With PET-MAD-S 1.6 (machine-learned potential), we obtain for ZrTaWC3 in P-3m1 (-1.6% uniaxial deformation along [1-100]) an energy relative to the unstrained cell of 3.162 meV/atom and a uniaxial stress, positive in tension of -5.517 GPa.
With GFN1-xTB (tight binding), we obtain for Sn2Si3Ge5 in I-4m2 (ε_biax = -1.2% in the (001) plane) an energy relative to the unstrained cell of 2.141 meV/atom and a mean in-plane stress, positive in tension of -1.169 GPa.
With PBE, we obtain for SrPbSn2O6 in Amm2 (+3% uniaxial deformation along [010]) an energy relative to the unstrained cell of 6.184 meV/atom and a uniaxial stress, positive in tension of 4.715 GPa.
Calculations on K2MnS2 in Ibam (+1.6% uniaxial strain along [100]) with MACE-MPA-0+D3(BJ) (machine-learned potential) yield an energy relative to the unstrained cell of 0.417 meV/atom and a uniaxial stress, positive in tension of 0.320 GPa.
With PBE, we obtain for Cu2CdGeTe4 in I-4 (ε_biax = +0.75% in the (110) plane) an energy relative to the unstrained cell of 0.807 meV/atom and a mean in-plane stress, positive in tension of 0.592 GPa.
With MACE-MPA-0 (machine-learned potential), we obtain for Ta4WC5 in R-3m (ε_biax = -1.5% in the (0001) plane) an energy relative to the unstrained cell of 9.472 meV/atom and a mean in-plane stress, positive in tension of -9.334 GPa.
Calculations on Cr2FeRuN in P4/mmm (+2% biaxial strain in the (110) plane, other dimensions held) with PET-OMat-S (machine-learned potential) yield an energy relative to the unstrained cell of 12.35 meV/atom and a mean in-plane stress, positive in tension of 8.625 GPa.
Calculations on CdTe (+3.6% uniaxial deformation along [001]) with PBE+D3(BJ) yield an energy relative to the unstrained cell of 2.694 meV/atom and a uniaxial stress, positive in tension of 0.751 GPa.
With PBE, we obtain for YCd4PO4 in P4/mmm (ε_biax = +1.6% in the (001) plane) an energy relative to the unstrained cell of 5.172 meV/atom and a mean in-plane stress, positive in tension of 2.962 GPa.
Calculations on InAlPSb in R3m ((0001) in-plane biaxial strain of +2%, no out-of-plane cell relaxation) with LDA yield an energy relative to the unstrained cell of 9.560 meV/atom and a mean in-plane stress, positive in tension of 2.765 GPa.
Calculations on MgZnO2 in R-3m (ε_biax = +1.2% in the (0001) plane) with PBEsol yield an energy relative to the unstrained cell of 2.791 meV/atom and a mean in-plane stress, positive in tension of 4.140 GPa.
With LDA, we obtain for Ge2Y2Te5 in P-3m1 (ε_biax = +1.5% in the (0001) plane) an energy relative to the unstrained cell of 3.420 meV/atom and a mean in-plane stress, positive in tension of 1.210 GPa.
Calculations on CdSiN2 in R3m ((0001) in-plane biaxial strain of +1%, no out-of-plane cell relaxation) with PBEsol yield an energy relative to the unstrained cell of 2.228 meV/atom and a mean in-plane stress, positive in tension of 3.052 GPa.
Calculations on In4As3P in P-43m (+0.75% uniaxial strain along [001]) with PBEsol yield an energy relative to the unstrained cell of 0.186 meV/atom and a uniaxial stress, positive in tension of 0.334 GPa.
With r²SCAN, we obtain for B2AsSb in P-4m2 ((001) in-plane biaxial strain of +2%, no out-of-plane cell relaxation) an energy relative to the unstrained cell of 10.94 meV/atom and a mean in-plane stress, positive in tension of 5.343 GPa.
Calculations on In8TeS3Se4 in P3m1 (+2% uniaxial deformation along [1-100]) with SevenNet-0+D3(BJ) (machine-learned potential) yield an energy relative to the unstrained cell of 1.088 meV/atom and a uniaxial stress, positive in tension of 0.685 GPa.
Calculations on Ta3NbC4 in Pm-3m (ε_biax = +2.4% in the (001) plane) with PBE (remark: doubtful) yield an energy relative to the unstrained cell of 23.92 meV/atom.
With rigid-ion Morse (force field), we obtain for Si2GeO6 in C2 (+2.25% biaxial strain in the (001) plane) an energy relative to the unstrained cell of 3.009 meV/atom and a mean in-plane stress, positive in tension of 1.514 GPa.
With PET-MAD-S 1.6 (machine-learned potential), we obtain for galena (PbS) (+2.4% uniaxial deformation along [111]) an energy relative to the unstrained cell of 2.146 meV/atom and a uniaxial stress, positive in tension of 1.102 GPa.
With PBEsol, we obtain for ScInO3 in R-3 ((0001) in-plane biaxial strain of +1%, no out-of-plane cell relaxation) an energy relative to the unstrained cell of 2.797 meV/atom and a mean in-plane stress, positive in tension of 3.786 GPa.
With MACE-MPA-0+D3(BJ) (machine-learned potential), we obtain for WMoS4 in P-6m2 (ε_biax = +1% in the (0001) plane) an energy relative to the unstrained cell of 3.683 meV/atom and a mean in-plane stress, positive in tension of 3.223 GPa.
With optB88-vdW, we obtain for PtBi2 in I4/mmm (ε_biax = +2% in the (001) plane) (remark: doubtful) an energy relative to the unstrained cell of 5.468 meV/atom.
With PBE, we obtain for Ru2PtNiGe4 in Pm ((001) in-plane biaxial strain of +1.6%, no out-of-plane cell relaxation) an energy relative to the unstrained cell of 8.250 meV/atom and a mean in-plane stress, positive in tension of 5.469 GPa.
With SevenNet-0+D3(BJ) (machine-learned potential), we obtain for GaAlO3 in Cm (ε_biax = -2% in the (001) plane) an energy relative to the unstrained cell of 8.096 meV/atom and a mean in-plane stress, positive in tension of -6.400 GPa.
With PBE, we obtain for HfZrSi2O8 in I-4m2 ([110], [001] shear strain component = +4.5%) an energy relative to the unstrained cell of 7.254 meV/atom and a shear stress of 4.615 GPa.
With rigid-ion Morse (force field), we obtain for ZnO (+3% axial strain along [0001] at fixed cross-section) an energy relative to the unstrained cell of 5.908 meV/atom and a uniaxial stress, positive in tension of 5.458 GPa.
With PET-OMat-S (machine-learned potential), we obtain for Hf3Ni2Si3 in Cmcm (ε_biax = -2% in the (001) plane) an energy relative to the unstrained cell of 12.46 meV/atom and a mean in-plane stress, positive in tension of -6.701 GPa.
With PET-OMAD-S (machine-learned potential), we obtain for CdSeO3 in Pnma (ε_biax = +1.6% in the (010) plane) an energy relative to the unstrained cell of 2.490 meV/atom and a mean in-plane stress, positive in tension of 1.821 GPa.
With PW91, we obtain for NiAgAl2 in R3m (ε_biax = +3% in the (0001) plane) (remark: doubtful) an energy relative to the unstrained cell of 14.56 meV/atom.
With PET-OMat-S (machine-learned potential), we obtain for Co4GeSi3 in R3 ([0001], [11-20] shear strain component = +1.5%) an energy relative to the unstrained cell of 0.832 meV/atom and a shear stress of 1.541 GPa.
With MACE-MPA-0 (machine-learned potential), we obtain for Ni2AsBr in P-4m2 (+2.4% uniaxial deformation along [100]) an energy relative to the unstrained cell of 1.977 meV/atom and a uniaxial stress, positive in tension of 1.375 GPa.
With SevenNet-0 (machine-learned potential), we obtain for TaNbV2O10 in Pm ([010], [100] shear strain component = +1.12%) an energy relative to the unstrained cell of 0.188 meV/atom and a shear stress of 0.422 GPa.